Calculated properties

BeCd<sub>3</sub>Te<sub>4</sub> (100) [No. 215] was studied in r²SCAN+rVV10, where its surface energy equals 0.50 J/m².
Within r2SCAN, Al<sub>2</sub>Y<sub>4</sub>O<sub>9</sub> (11-1) [No. 14] is found to have a surface energy of 1.38 J/m².